Within PBE+D3(BJ), the (10-10) surface of wurtzite AlN (P63mc) (8.1 Å film) (remark: doubtful: it includes the strain energy of another functional's geometry) is found to have a surface energy γ of 2.57 J m-2.
Within PET-OMat-S+D3(BJ) (machine-learned potential), a (001)-oriented surface of ordered GaP0.5As0.5 (C2/m, No. 12) (13.4 Å thick) is found to have a surface energy γ of 1.00 J m-2.